r²SCAN on HSE06 geometries run on rutile TiO2 (P4_2/mnm), cobalt replacing titanium, charge +2, spin 3/2, about Cs symmetry, nucleus: Ti with 6 O at 1.82 to 2.17 Å, 2.17 Å from the atom with the most spin (remark: not checked against measurements; a lower, rearranged state exists) finished: ⁴⁷Ti quadrupolar coupling constant = 22.0 MHz